We ran DFT-PBEsol on Y2ZnAl [P4/mmm] and found that its energy of formation is -0.41 eV per atom.
When TiCoRhCu [F-43m] is calculated with DFT-r2SCAN, the energy of formation is -0.31 eV per atom.
When BaSe3 [C2/m] is calculated with DFT-PBEsol, the energy of formation is -1.03 eV per atom.
When LaSc2RhZn2 [I4mm] is calculated with SG4, the energy of formation is -0.44 eV per atom.
When TiRuRhMg [F-43m] is calculated with DFT (LDA), the energy of formation is -0.52 eV per atom.
When HgBe3Se3Te [P3m1] is calculated with DFT-HSE06, the energy of formation is -0.54 eV per atom.
When Cs2PbCl2Br2 [I4/mmm] is calculated with DFT (LDA) (remark: doubtful: it includes the strain energy of another functional's geometry), the energy of formation is -1.72 eV per atom.
We ran rMS-RPBEl on Li2YBiTe4 [P2/m] and found that its energy of formation is -0.94 eV per atom.
We ran MACE-MPA-0 (machine-learned potential) on SrMg2As2O8 [R-3] and found that its energy of formation is -2.25 eV per atom.
We ran SevenNet-0 (machine-learned potential) on BaAu2Ga2 [I4/mmm] and found that its energy of formation is -0.61 eV per atom.
When SrZn3Ag2 [P6/mmm] is calculated with MS2 (remark: doubtful: it includes the strain energy of another functional's geometry), the energy of formation is -0.19 eV per atom.
When VMn3Ge2C2 [P3m1] is calculated with r²SCAN+rVV10, the energy of formation is -0.25 eV per atom.
We ran LAK on Nb2CuSn [P4/mmm] and found that its energy of formation is -0.06 eV per atom.
When WNi3Ga2 [P4/mmm] is calculated with MS0, the energy of formation is -0.24 eV per atom.
We ran DFT-r2SCAN on TiIrRhAl [I-4m2] and found that its energy of formation is -1.09 eV per atom.
We ran DFT-r2SCAN on In4PAsN2 [P-42m] and found that its energy of formation is -0.06 eV per atom.
We ran PET-OMat-S (machine-learned potential) on HfIrPtAu [Pmmm] and found that its energy of formation is -0.74 eV per atom.
We ran DFT (LDA) on ScPO4 [P21/c] and found that its energy of formation is -2.93 eV per atom.
We ran DFT (LDA) on Ca6SeS4 [C2/m] (remark: doubtful: it includes the strain energy of another functional's geometry) and found that its energy of formation is -2.03 eV per atom.
We ran r²SCAN+rVV10 on Sc3In2Al2N7 [R-3m] (remark: doubtful: it includes the strain energy of another functional's geometry) and found that its energy of formation is -1.35 eV per atom.
We ran r²SCAN+D3(BJ) on Ba3SrTe2Br4 [Pm] and found that its energy of formation is -2.40 eV per atom.
When TiW2 [I4/mmm] is calculated with AM05, the energy of formation is -0.05 eV per atom.
When ZrTiSn [P4/nmm] is calculated with DFT-PBEsol, the energy of formation is -0.51 eV per atom.
When NaAgS [P63/mmc] is calculated with PBEsol+D3(BJ) (remark: doubtful: it relaxed to a cell whose proportions differ from the given one's by over 8%), the energy of formation is -0.68 eV per atom.